First-principles data

Task: estimate the r²SCAN result for an Al_{Ni} center in B20 NiSi (P2_13, cubic) (25% Al-doped).
Answer: electronic density of states near the Fermi level (within about 0.4 eV) 0.370 states/eV per atom

Task: estimate the r²SCAN result for a neutral Si vacancy in MgB2Si2 (P21/c) (30-atom cell).
Answer: electronic density of states near the Fermi level (within about 0.4 eV) 0.279 states/eV per atom

Q: What does PBEsol give for ZrWN2 (P-6, hexagonal)?
A: The electronic density of states near the Fermi level (within about 0.4 eV) is 0.145 states/eV per atom.

Q: What does PBEsol give for KSnO3 (P4mm, tetragonal) (remark: doubtful)?
A: The electronic density of states near the Fermi level (within about 0.4 eV) is 0.732 states/eV per atom.

Q: What does r²SCAN give for a neutral V_{Pt} center (site 1 of 3) in Pt3PdSi4 (Pm, monoclinic) (cell size N_atoms = 32)?
A: The electronic density of states near the Fermi level (within about 0.4 eV) is 0.244 states/eV per atom.

Q: What does PBEsol give for a neutral Ge_{i} center in Si2CGe (Pmm2, orthorhombic) (cell size N_atoms = 32)?
A: The electronic density of states near the Fermi level (within about 0.4 eV) is 0.161 states/eV per atom.

Task: estimate the LAK result for a neutral V_{Al} center (site 3 of 6) in TaNbMo2Al12 (Pmmm, orthorhombic) (cell size N_atoms = 32).
Answer: electronic density of states near the Fermi level (within about 0.4 eV) 0.212 states/eV per atom

Q: What does PBEsol give for a Sn_{Ti} center in TiSe (Pnma, orthorhombic) (25% Sn-doped)?
A: The electronic density of states near the Fermi level (within about 0.4 eV) is 0.673 states/eV per atom.

Task: estimate the RPBE result for a nanosheet of FeCoTe2 (biaxially strained in-plane by +0.75%) (remark: doubtful).
Answer: electronic density of states near the Fermi level (within about 0.4 eV) 0.774 states/eV per atom

Task: estimate the PBE result for NbSnS4 (C2/m, monoclinic).
Answer: electronic density of states near the Fermi level (within about 0.4 eV) 0.353 states/eV per atom

Task: estimate the r²SCAN result for rock-salt NbC (Fm-3m, cubic) (remark: doubtful).
Answer: electronic density of states near the Fermi level (within about 0.4 eV) 0.347 states/eV per atom

Task: estimate the PBE result for Hf3As2S3 (P-62m).
Answer: electronic density of states near the Fermi level (within about 0.4 eV) 0.172 states/eV per atom

Q: What does r²SCAN give for LaRu3B2 (P6/mmm, hexagonal)?
A: The electronic density of states near the Fermi level (within about 0.4 eV) is 0.671 states/eV per atom.

Q: What does PBEsol give for a Fe_{Ni} center (next to 1 Ge, 6 Ni and 6 Si) in Ni4GeSi3 (R3, rhombohedral) (6.25% Fe-doped)?
A: The electronic density of states near the Fermi level (within about 0.4 eV) is 0.386 states/eV per atom.

Task: estimate the PBEsol result for Ti4CN (Cmmm).
Answer: electronic density of states near the Fermi level (within about 0.4 eV) 0.574 states/eV per atom

Task: estimate the LDA result for a Sb_{Ge} center (next to 4 Ge) in Ge3C (P-3m1, trigonal) (1 in every 24 substituted).
Answer: electronic density of states near the Fermi level (within about 0.4 eV) 0.193 states/eV per atom

Q: What does r²SCAN give for SrZrIn6 (P4/mmm)?
A: The electronic density of states near the Fermi level (within about 0.4 eV) is 0.450 states/eV per atom.

Q: What does r²SCAN give for ZrTiCoSi2 (I-4m2, tetragonal)?
A: The electronic density of states near the Fermi level (within about 0.4 eV) is 0.590 states/eV per atom, the spin polarization around the Fermi energy is 36.84 % and the largest atomic spin magnetic moment is 1.196 μ_B.

Q: What does LDA give for Zn substituting for Al in AgSb2AlTe5 (P3m1) (1 in 4)?
A: The electronic density of states near the Fermi level (within about 0.4 eV) is 0.276 states/eV per atom.

Task: estimate the PBE result for Cu substituting for Ni (site 1 of 4) in Fe2PtNi9 (P4/mmm) (11.1% Cu).
Answer: electronic density of states near the Fermi level (within about 0.4 eV) 0.997 states/eV per atom, spin polarization around the Fermi energy -52.86 %, net spin magnetization integrated over the cell 10.61 μ_B and largest atomic spin magnetic moment 2.793 μ_B

Task: estimate the rev-vdW-DF2 result for a neutral Te_{W} center (next to 2 Mo and 6 Te) in W2Mo2SeTe7 (Pm, monoclinic) (cell size N_atoms = 24).
Answer: electronic density of states near the Fermi level (within about 0.4 eV) 0.382 states/eV per atom

Task: estimate the GFN1-xTB (tight binding) result for a neutral Mo_{W} center in NbW2MoSe8 (P-6m2, hexagonal) (cell size N_atoms = 36).
Answer: electronic density of states near the Fermi level (within about 0.4 eV) 0.303 states/eV per atom

Q: What does PBE give for rock-salt TiN (Fm-3m)?
A: The electronic density of states near the Fermi level (within about 0.4 eV) is 0.433 states/eV per atom.

Task: estimate the LDA result for Sb substituting for Ge in Si4C3Ge (Amm2) (1 in 4).
Answer: electronic density of states near the Fermi level (within about 0.4 eV) 0.099 states/eV per atom